YbAsO4 (I41/amd, no. 141), [001] axis strained uniaxially by +1.5% | HSE12 (remark: 4f levels left out) | theoretical direct gap Eg,dir: 6.457 eV
Pb3CdSe4 (lead cadmium selenide) (P4/mmm, no. 123), (100) in-plane biaxial strain of +1% | DFT-HSE06 | theoretical direct gap Eg,dir: 0.847 eV
CdCaOS (P63mc, no. 186), [0001] axis strained uniaxially by +1.5% | TASK | theoretical direct gap Eg,dir: 3.214 eV
ordered Mg0.125Zn0.875Se (I-42m, no. 121) | DFT-HSE06 | theoretical direct gap Eg,dir: 2.553 eV
Lu2S3 (lutetium sulfide) (R-3m, no. 166), ε_biax = +2% in the (0001) plane, all other strains zero | HSE06+D3 | theoretical direct gap Eg,dir: 3.652 eV | direction-averaged hole mass mh (harmonic mean): 0.846 m_e | ΔE vs. the undeformed cell: 7.481 meV per atom | mean in-plane stress σ∥ (positive = tensile): 2.416 GPa
YScO3 (yttrium scandium oxide) (Pnma, no. 62), [001] axis strained uniaxially by -1% | evGW0@r2SCAN | theoretical direct gap Eg,dir: 7.318 eV | median optical transition energy E_med: 11.32 eV
C2H6Br2SSe (P21/c, no. 14), at a pressure of 0.5 GPa | HSE06+D3(BJ) | theoretical direct gap Eg,dir: 3.405 eV
ordered In0.5Sc0.5N (P-3m1, no. 164), at the lattice parameters of GaScN2 | r2SCAN+rVV10 | theoretical direct gap Eg,dir: 2.313 eV
Al4GaBAs6 (P3m1, no. 156) | DFT-PBEsol | theoretical direct gap Eg,dir: 0.185 eV
Ba2PbTe3 (barium lead telluride) (P-3m1, no. 164) | TPSS | theoretical direct gap Eg,dir: 1.788 eV
CaRb2Se2O8 (R-3m, no. 166) | DFT-HSE06 | theoretical direct gap Eg,dir: 6.012 eV | G_Hill: 18.82 GPa | VRH Young's modulus: 48.69 GPa | elastic stiffness constant C11: 67.73 GPa | elastic stiffness constant C12: 33.39 GPa | elastic stiffness constant C13: 20.92 GPa
cubic K2TeBr6 (Fm-3m), -1% uniaxial strain along [001] | DD-PBE0 | theoretical direct gap Eg,dir: 3.686 eV
SnCdNaKS4 (I-4, no. 82), +0.75% shear, axes [100] and [001] | DFT (LDA) | theoretical direct gap Eg,dir: 1.801 eV
rhombohedral GaF3 | HSE06@PBE | theoretical direct gap Eg,dir: 7.341 eV; vs expt.: band gap = 9.6 eV (rhombohedral)
LiScHf2O6 (lithium scandium hafnium oxide) (R3, no. 146) | N12-SX | theoretical direct gap Eg,dir: 6.576 eV
Tl3K3H4F2 (C2, no. 5) | HSE12s | theoretical direct gap Eg,dir: 0.706 eV
Cu2BiInSe4 (copper bismuth indium selenide) (I-42m, no. 121) | AM05 | theoretical direct gap Eg,dir: 0.898 eV
Cl (Pbca, no. 61), at a pressure of 2 GPa | rVV10 (remark: doubtful: it relaxed to a cell whose proportions differ from the given one's by over 8%) | theoretical direct gap Eg,dir: 1.454 eV
SrKGeO3F (P-6m2, no. 187) | B3LYP | theoretical direct gap Eg,dir: 4.666 eV
Zr2N2Te (Immm) | DFT-HSE06 | theoretical direct gap Eg,dir: 1.326 eV
GeS2 (I-42d, no. 122), (100) in-plane biaxial strain of +1% | DFT-r2SCAN | theoretical direct gap Eg,dir: 3.116 eV
Mg2LaTaO6 (R-3), +1% uniaxial strain along [11-20] | AM05 | theoretical direct gap Eg,dir: 4.306 eV
Mg6Ca3Sb2NAs3 (P31m, no. 157) | sX-LDA | theoretical direct gap Eg,dir: 1.605 eV | direction-averaged hole mass mh (harmonic mean): 0.363 m_e
AlAgHBr3 (P1, no. 1) | DFT-HSE06 | theoretical direct gap Eg,dir: 5.216 eV